Calculated properties

* Cs2PtS2 [#71]: MACE-MPA-0+D3(BJ) (machine-learned potential) formation energy from the elements -0.99 eV/atom